Q: What does HSE06@PBE give for a neutral vacancy on the La sublattice (VLa) (site 1 of 2) in HfLa2O8W (Pc) (simulation box of 24 atoms)?
A: The calculated maximum gap around the Fermi energy is 2.013 eV, the calculated energy gap between occupied and unoccupied states is 1.556 eV, the total spin moment per cell is 3 Bohr magnetons and the maximum local spin moment is 0.395 Bohr magnetons.

Task: estimate the MACE-MPA-0 (machine-learned potential) result for substitutional Sb on the Se site (SbSe) (next to 2 Sn and 1 Zr) in Se4SnZr (P2/m) (1/16 substitution) (remark: doubtful: it includes the strain energy of another functional's geometry).
Answer: substitution energy 1.3 eV

Q: What does DFT-PBE give for substitutional Te on the I site (TeI) in Cl3CsIRb3 (Pm-3m) (1/4 substitution)?
A: The total spin moment per cell is 0.998 Bohr magnetons and the maximum local spin moment is 0.419 Bohr magnetons.

Task: estimate the DFT-PBEsol result for a neutral vacancy on the Mn sublattice (VMn) in MnNaSb (P4/nmm) (simulation box of 24 atoms).
Answer: average nearest-neighbor outward relaxation at the defect site -0.126 Å and largest displacement of a host atom 0.142 Å